Calculated properties

According to DD-RSH-CAM, Taᵢ in As₂Se₃ (space group C2/m, No. 12) has a nearest-neighbour Ta–Se distance, charge state -1 of 2.37 angstrom.
According to r2SCAN+rVV10, the reaction AsH2* + H* → AsH* + H2(g) (elimination from an adsorbed fragment; the group's H leaves with the other site's H) at a threefold atom at the trench's edge and the dimer atom that it bears (Ga-AsH2 and As-H) on otherwise adsorbate-free β2(2×4) GaAs(001) (surface cell area 2.55 nm²) has a transition-state interatomic distance of the H–H bond made in the reaction of 0.79 angstrom, a R(As-H) in the transition-state geometry, shorter of the two bonds broken of 2.20 angstrom, a transition-state interatomic distance of the As–H bond broken in the reaction, larger of two values of 2.36 angstrom and a lower bound on the imaginary frequency of the transition state of 344 1/cm.
At the LAK on r2SCAN geometries level, 4H-SiC:Al (P63mc, [Al] = 1.3×10²¹ cm⁻³, 2.78% of C sites) (neutral dopants periodically arranged on quasi-cubic sites (4 Si neighbors, symmetry 3m), undoped lattice constants from r2SCAN, SOC omitted) (remark: not checked against measurements; another form is close in energy, and other methods may prefer it) shows a calculated mean energy of the second-lowest majority-spin impurity band in the gap (above the valence band edge) of 1.27 eV, a calculated bottom of the second-lowest majority-spin impurity band in the gap (above the valence band edge) of 1.02 eV, a calculated top of the second-lowest majority-spin impurity band in the gap (above the valence band edge) of 1.56 eV, a filling of the second-lowest majority-spin impurity band in the gap of 100 %, a share on Al of the second-lowest majority-spin impurity band in the gap of 21 % and a fraction of the second-lowest majority-spin in-gap impurity band localized on the neighbors of Al of 30 %.
According to ωB97M-V//ωB97X-D3(BJ), the gas-phase dissociative ionization e⁻ + pyridazine → C4H3N2⁺ (SMILES [c]1ccnnc1) + H + 2 e⁻ (remark: spin-contaminated) has a reaction threshold energy from thermochemistry at 0 K of 13.29 eV.
At the PBEsol at r2SCAN's lattice level, a nearest-neighbor N_O–N_O pair in baddeleyite (ZrO₂) (charge state +3, 3-fold coordinated O site, C1 symmetry) shows a nitrogen–nitrogen bond distance in the defect centre of 1.181 angstrom.
According to PBEsol, a foreign Cd atom on the (111) crystal face of Ni (space group Fm-3m, No. 225) (Cd adatom at an fcc hollow site on the terrace, unreconstructed vicinal (557) surface, A-type steps, terrace width 12.0 Å, one Cd per 7.3 Å of step length) has a vertical distance above the unrelaxed terrace plane of 2.12 angstrom and a closest Cd-Ni contact of 2.58 angstrom.
At the r2SCAN-D4//ωB97X-D3(BJ) level, the gas-phase DI channel e⁻ + AsH₂Cl → 2e⁻ + AsH₂⁺ + Cl (remark: not checked against measurements) shows a reaction threshold energy from thermochemistry at 0 K of 12.78 eV.
At the ωB97M-V//r2SCAN+rVV10 level, the reaction O-SiH(NMe2)2* + O → O-Si(NMe2)2* + OH (hydrogen abstraction by a radical; following O-H* + SiH(NMe2)3 → O-SiH(NMe2)2* + HNMe2; the grafted Si is bonded to one O of the surface) on α-cristobalite SiO2(101) with 4.9 single silanols per nm² (1.63 nm² cell) (remark: not checked against measurements) shows a ΔE_rxn from the separated reactants to the separated products, at the most favourable site found of -0.28 eV.